DFT results

Task: estimate the PBE0-D3(BJ)/SMD//B3LYP-D4 with no outer waters and a literature proton hydration energy result for the solution-phase ionization [SiF₃(OH)₂]⁻ + H₂O ⇄ [SiF₃(OH)₃]²⁻ + H⁺ (solvent: water) (remark: the same calculation in ωB97M-V/SMD missed its lab check; the method's mean absolute error on like measurements is 4.1 log units).
Answer: pKa (25 °C) 23.6

Task: estimate the ωB97M-V/C-PCM//B3LYP-D4 with no outer waters and a literature proton hydration energy result for the reaction [MoO₂F(OH)(H₂O)₂](aq) ⇌ [MoO₃F(H₂O)]⁻(aq) + H₂O + H⁺(aq) (remark: the same calculation in ωB97M-V/SMD missed its lab check).
Answer: pKa (25 °C) 1.6

Task: estimate the PBE0-D3(BJ)/SMD//B3LYP-D4 with 12 explicit outer waters result for the ionization of [Ti(H₃SiO₄)(OH)(H₂O)₄]²⁺ in water to H⁺ and the conjugate base [Ti(H₃SiO₄)(OH)₂(H₂O)₃]⁺ (ligand, in any protonation state: silicate) (remark: the same calculation in ωB97M-V/SMD missed its lab check; the method's mean absolute error on like measurements is 2.2 log units).
Answer: pKa (25 °C) 1.4

Task: estimate the r2SCAN-D4/SMD//B3LYP-D4 with no outer waters and a literature proton hydration energy result for the aqueous equilibrium [PO2(OH)2]⁻ ⇌ [PO3(OH)]²⁻ + H⁺ (remark: the same calculation in ωB97M-V/SMD missed its lab check; the method's mean absolute error on like measurements is 4.0 log units).
Answer: pKa (25 °C) 13.0

Q: What does ωB97M-V/SMD//B3LYP-D4 with no outer waters and a literature proton hydration energy give for the aqueous equilibrium [Cu(C6H6O7)(H2O)3] ⇌ [Cu(C6H5O7)(H2O)3]⁻ + H⁺ (ligand, in any protonation state: citrate) (remark: this method missed its lab check; the method's mean absolute error on like measurements is 4.1 log units)?
A: The pKa (25 °C) is 3.5 and the standard Gibbs free energy of reaction at 25 °C is 20.2 kJ mol⁻¹.

Q: What does r2SCAN-D4/SMD//B3LYP-D4 with no outer waters and a literature proton hydration energy give for [CeF(H₂O)₇]²⁺ = [CeF(OH)(H₂O)₅]⁺ + H₂O + H⁺ (aqueous) (remark: the same calculation in ωB97M-V/SMD missed its lab check; the method's mean absolute error on like measurements is 4.0 log units; Ce's f orbital was held fixed, which can move it by several kJ/mol)?
A: The pKa (25 °C) is 11.9.

Task: estimate the r2SCAN-D4/SMD//B3LYP-D4 with no outer waters and a literature proton hydration energy result for H⁺ release in aqueous medium ([GeCl(OH)₃] + H₂O ⇄ [GeCl(OH)₄]⁻ + H⁺) (remark: the same calculation in ωB97M-V/SMD missed its lab check; the method's mean absolute error on like measurements is 4.0 log units).
Answer: pKa (25 °C) 3.6

Task: estimate the ωB97M-V/SMD//B3LYP-D4 with no outer waters and a literature proton hydration energy result for the acid dissociation equilibrium [Ir(H₂O)₆]³⁺ ⇌ [Ir(OH)(H₂O)₅]²⁺ + H⁺ in water (remark: this method missed its lab check; the method's mean absolute error on like measurements is 4.1 log units).
Answer: pKa (25 °C) -3.6 and standard Gibbs free energy of reaction at 25 °C -20.7 kJ mol⁻¹

Q: What does PBE0-D3(BJ)/SMD//B3LYP-D4 with 12 explicit outer waters give for the aqueous equilibrium [CdF3(H2O)3]⁻ ⇌ [CdF3(OH)(H2O)2]²⁻ + H⁺ (remark: the same calculation in ωB97M-V/SMD missed its lab check; the method's mean absolute error on like measurements is 2.2 log units)?
A: The pKa (25 °C) is 11.8.

Task: estimate the LC-ωPBE-D3(BJ)/SMD//B3LYP-D4 with no outer waters and a literature proton hydration energy result for the solution-phase equilibrium [NiF₃(H₂O)₃]⁻ ⇄ [NiF₃(OH)(H₂O)₂]²⁻ + H⁺ (solvent: water) (remark: the same calculation in ωB97M-V/SMD missed its lab check; the method's mean absolute error on like measurements is 4.1 log units; a species may have a lower form).
Answer: pKa (25 °C) 18.2

Q: What does ωB97M-V/SMD//B3LYP-D4 with no outer waters and a literature proton hydration energy give for the aqueous equilibrium [LaF5]²⁻ + H2O ⇌ [LaF5(OH)]³⁻ + H⁺ (remark: this method missed its lab check; the method's mean absolute error on like measurements is 4.1 log units)?
A: The pKa (25 °C) is 19.3 and the standard Gibbs free energy of reaction at 25 °C is 109.9 kJ mol⁻¹.

Task: estimate the PBE0-D3(BJ)/SMD//B3LYP-D4 with no outer waters and a literature proton hydration energy result for the reaction [Cu(C₆H₅N₃)(H₂O)₂]⁺ ⇌ [Cu(C₆H₄N₃)(H₂O)] + H₂O + H⁺ in aqueous solution (ligand, in any protonation state: benzotriazole) (remark: the same calculation in ωB97M-V/SMD missed its lab check; the method's mean absolute error on like measurements is 4.1 log units).
Answer: pKa (25 °C) 6.7

Q: What does r2SCAN-D4/SMD//B3LYP-D4 with 12 explicit outer waters give for the dissociation of [Al(OH)₂(H₂O)₃]⁺ into [Al(OH)₃(H₂O)₂] and H⁺ in aqueous solution (remark: the same calculation in ωB97M-V/SMD missed its lab check; the method's mean absolute error on like measurements is 2.6 log units)?
A: The pKa (25 °C) is 4.5.

Q: What does r2SCAN-D4/SMD//B3LYP-D4 with 12 explicit outer waters give for the reaction [Si(C₂H₃O₂)₂(OH)₂(H₂O)](aq) ⇌ [Si(C₂H₃O₂)₂(OH)₃]⁻(aq) + H⁺(aq) (ligand, in any protonation state: acetate) (remark: the same calculation in ωB97M-V/SMD missed its lab check; the method's mean absolute error on like measurements is 2.6 log units)?
A: The pKa (25 °C) is -3.6.

Task: estimate the r2SCAN-D4/SMD//B3LYP-D4 with no outer waters and a literature proton hydration energy result for the aqueous equilibrium [Ru(H2O)6]³⁺ ⇌ [Ru(OH)(H2O)5]²⁺ + H⁺ (remark: the same calculation in ωB97M-V/SMD missed its lab check; the method's mean absolute error on like measurements is 4.0 log units).
Answer: pKa (25 °C) -7.1

Q: What does LC-ωPBE-D3(BJ)/SMD//B3LYP-D4 with no outer waters and a literature proton hydration energy give for the ionization of [Fe(C₂H₃N₃)(H₂O)₅]²⁺ in water to H⁺ and the conjugate base [Fe(C₂H₂N₃)(H₂O)₅]⁺ (ligand, in any protonation state: 1,2,4-triazole) (remark: the same calculation in ωB97M-V/SMD missed its lab check; the method's mean absolute error on like measurements is 4.1 log units)?
A: The pKa (25 °C) is 10.2.

Q: What does r2SCAN-D4/SMD//B3LYP-D4 with 12 explicit outer waters give for the dissociation of [Pt(OH)(H₂O)₃]⁺ into [Pt(OH)₂(H₂O)₂] and H⁺ in aqueous solution (remark: the same calculation in ωB97M-V/SMD missed its lab check; the method's mean absolute error on like measurements is 2.6 log units)?
A: The pKa (25 °C) is 3.7.

Task: estimate the r2SCAN-D4/SMD//B3LYP-D4 with no outer waters and a literature proton hydration energy result for the reversible dissociation of H₂SO₄(aq) to HSO₄⁻(aq) and H⁺(aq) (ligand, in any protonation state: sulfate) (remark: the same calculation in ωB97M-V/SMD missed its lab check; the method's mean absolute error on like measurements is 3.4 log units).
Answer: pKa (25 °C) -9.0

Task: estimate the r2SCAN-D4/SMD//B3LYP-D4 with no outer waters and a literature proton hydration energy result for the reaction [Sb(C₄H₄O₆)(OH)(H₂O)](aq) ⇌ [Sb(C₄H₃O₆)(OH)]⁻(aq) + H₂O + H⁺(aq) (ligand, in any protonation state: L-tartrate) (remark: the same calculation in ωB97M-V/SMD missed its lab check; the method's mean absolute error on like measurements is 4.0 log units).
Answer: pKa (25 °C) 3.6

Task: estimate the LC-ωPBE-D3(BJ)/SMD//B3LYP-D4 with no outer waters and a literature proton hydration energy result for the reaction [Y(OH)₃(H₂O)₄](aq) ⇌ [Y(OH)₄(H₂O)₂]⁻(aq) + H₂O + H⁺(aq) (remark: the same calculation in ωB97M-V/SMD missed its lab check; the method's mean absolute error on like measurements is 4.1 log units).
Answer: pKa (25 °C) 13.0

Task: estimate the DLPNO-CCSD(T)/CBS//B3LYP-D4 plus ωB97M-V/SMD solvation with no outer waters and a literature proton hydration energy result for the reaction [VO₂(C₃H₄O₄)(H₂O)₃]⁺ ⇌ [VO(C₃H₂O₄)(OH)(H₂O)₂] + H₂O + H⁺ in aqueous solution (ligand, in any protonation state: malonate) (remark: the same calculation in ωB97M-V/SMD missed its lab check; the method's mean absolute error on like measurements is 4.4 log units).
Answer: pKa (25 °C) -0.5

Task: estimate the r2SCAN-D4/SMD//B3LYP-D4 with 12 explicit outer waters result for the aqueous equilibrium [Ga(OH)(H2O)5]²⁺ ⇌ [Ga(OH)2(H2O)4]⁺ + H⁺ (remark: the same calculation in ωB97M-V/SMD missed its lab check; the method's mean absolute error on like measurements is 2.6 log units; a structure keeps a stray imaginary mode).
Answer: pKa (25 °C) 2.6

Task: estimate the ωB97M-V/C-PCM//B3LYP-D4 with no outer waters and a literature proton hydration energy result for the solution-phase equilibrium [VO₂F(OH)]⁻ ⇄ [VO₃F]²⁻ + H⁺ (solvent: water) (remark: the same calculation in ωB97M-V/SMD missed its lab check).
Answer: pKa (25 °C) 18.0

Q: What does PBE0-D3(BJ)/SMD//B3LYP-D4 with no outer waters and a literature proton hydration energy give for the reaction [NbO(H₃SiO₄)(OH)₂(H₂O)₂](aq) ⇌ [NbO(H₃SiO₄)(OH)₃(H₂O)]⁻(aq) + H⁺(aq) (ligand, in any protonation state: silicate) (remark: the same calculation in ωB97M-V/SMD missed its lab check; the method's mean absolute error on like measurements is 4.1 log units)?
A: The pKa (25 °C) is 7.3.